DFT (r2SCAN) gives tetragonal TiGaAs [P4/nmm] a c-axis resistivity scaling figure of merit (ρ0λ) of 11.42 10⁻¹⁶ Ω m². DFT-PBEsol predicts that rhombohedral ZrN [R3m] has a c-axis resistivity scaling figure of merit (ρ0λ) of 53.78 10⁻¹⁶ Ω m². DFT (r2SCAN) predicts that CaCo2Si2 [I4/mmm] has a c-axis resistivity scaling figure of merit (ρ0λ) of 12.82 10⁻¹⁶ Ω m². DFT (r2SCAN) gives Zr2GaSb3 [P-4m2] a c-axis resistivity scaling figure of merit (ρ0λ) of 100.4 10⁻¹⁶ Ω m². DFT-PBEsol gives hexagonal Au2B [P6_3/mmc] a c-axis resistivity scaling figure of merit (ρ0λ) of 8.534 10⁻¹⁶ Ω m². DFT (r2SCAN) predicts that hexagonal YAu5 [P6/mmm] has a c-axis resistivity scaling figure of merit (ρ0λ) of 8.526 10⁻¹⁶ Ω m². DFT (r2SCAN) predicts that tetragonal Pt2Ni2GeSi [P4mm] has a c-axis resistivity scaling figure of merit (ρ0λ) of 36.57 10⁻¹⁶ Ω m². DFT (r2SCAN) gives trigonal In2NAs [P3m1] (remark: doubtful: two programs disagree under PBEsol) a c-axis resistivity scaling figure of merit (ρ0λ) of 107.3 10⁻¹⁶ Ω m². vdW-DF-C09 gives rhombohedral In [R-3m] a c-axis resistivity scaling figure of merit (ρ0λ) of 7.292 10⁻¹⁶ Ω m². DFT (r2SCAN) predicts that rhombohedral Cd2Zn3Al [R-3m] (same cell size and shape as Mg2Zn3Al) has a c-axis resistivity scaling figure of merit (ρ0λ) of 8.179 10⁻¹⁶ Ω m². DFT-PBEsol predicts that trigonal TiAl2Si2 [P-3m1] (same cell size and shape as ScAl2Si2) has a c-axis resistivity scaling figure of merit (ρ0λ) of 45.46 10⁻¹⁶ Ω m². DFT (r2SCAN) predicts that hexagonal BaGeSb [P-6m2] (same cell size and shape as BaGeAs) has a c-axis resistivity scaling figure of merit (ρ0λ) of 31.73 10⁻¹⁶ Ω m².